r2SCAN predicts that tetragonal ZnNiTi2C2 in P4mm, No. 99 has a bulk modulus B of 187 GPa.

PBE gives orthorhombic Lu2S3 in Pnma, No. 62 a bulk modulus B of 80 GPa.

r2SCAN gives hexagonal HgIr3B2 in P6/mmm, No. 191 a bulk modulus B of 255 GPa.

r2SCAN predicts that L21 InAu2Sc has a bulk modulus B of 117 GPa.